First-principles data

Within r2SCAN, monoclinic Sc2Ti3Sn4 (P2_1/c) is found to have a ħω_p of 1.93 eV, a square root of the mean-square Fermi velocity of 2.51 ×10⁵ m/s, a product of resistivity and mean free path of 36.1 ×10⁻¹⁶ Ω m², a minimum plasma frequency of 1.77 eV, a largest principal plasma frequency of 2.03 eV and a ρ × λ (best axis) of 33.3 ×10⁻¹⁶ Ω m². monoclinic Ra2GeF8 (C2/m) was studied in r2SCAN, where its hull distance equals 15 meV atom⁻¹, its E_coh equals 4.79 eV/atom, its theoretical density equals 6.27 g/cm3 and its energy of formation including the spin-orbit interaction equals -3.530 eV/atom. tetragonal LaY2MgO (P4/mmm) was studied in r2SCAN (remark: metallic, and in good metals electrons carry most of the heat), where its Pugh's ratio B/G equals 1.65, its compressional wave velocity equals 4.89 km/s, its S-wave velocity V_S equals 2.83 km/s, its average speed of sound equals 3.14 km/s, its Debye temp. equals 324 K and its minimum lattice thermal conductivity equals 0.70 W/mK. orthorhombic LiLaPaN3 (Cmcm) was studied in r2SCAN, where its effective electron mass in the a direction equals 0.78 mₑ, its electron m* (∥ b) equals 0.86 mₑ and its effective mass of electrons along the crystallographic c axis equals 1.2 mₑ. Within r2SCAN, orthorhombic V12PdSi3 (Pmmm) is found to have a calculated energy gap of 0.00 eV. RhUS3 (Pnma) was studied in r2SCAN, where its ΔE_f equals -1.31 eV/atom. Within r2SCAN, tetragonal Ca2IrPd3As4 (P-4m2) is found to have an Ir 5d electron count per atom (filled states) of 8.1, a barycentre of the filled part of the Ir 5d band referenced to the Fermi energy of -2.94 eV, a Pd 4d electron count per atom (filled states) of 9.2, a barycentre of the filled part of the Pd 4d band referenced to the Fermi energy of -3.72 eV, an As 4s electron count per atom (filled states) of 1.7 and a barycentre of the filled part of the As 4s band referenced to the Fermi energy of -11.63 eV. trigonal FrK2I3 (P-3m1) was studied in r2SCAN+rVV10 shifted to the HSE06 gap, where its n_∞ equals 1.73, its high-frequency relative permittivity equals 3.00, its n(589 nm) equals 1.77, its optical birefringence (λ → ∞) equals 0.009, its Δn at 589 nm equals 0.011 and its Abbe number V_d equals 27.